When PdBa₃O₄ (I4/mmm) is calculated with DFT-HSE06 (remark: doubtful: it includes the strain energy of another functional's geometry), the formation enthalpy is -2.14 eV per atom.
When Mo₅Ta₇W₄ (P4̄3m) is calculated with optB88-vdW, the formation enthalpy is -0.14 eV per atom.
When In₃NiMg₃Ge₂ (P6̄2m) is calculated with r2SCAN+rVV10, the formation enthalpy is -0.14 eV per atom.
We ran DFT-r2SCAN on SnLiRbBrCl₅ (P1) and found that its formation enthalpy is -1.59 eV per atom.
We ran DFT-PBEsol on BiSnCuAu (P3m1) and found that its formation enthalpy is -0.07 eV per atom.
We ran PET-MAD-S 1.6 (machine-learned potential) on Nb₃AsS₆ (P2₁/m) and found that its formation enthalpy is -0.89 eV per atom.
We ran SevenNet-0+D3(BJ) (machine-learned potential) on an ultrathin sheet of Sn₂ZrHf₂S₁₀ (Cm) (number of layers: 1) and found that its formation enthalpy is -1.13 eV per atom.
We ran DFT-PBEsol on pyrite-type ZnSe₂ (Pa3̄) and found that its formation enthalpy is -0.34 eV per atom.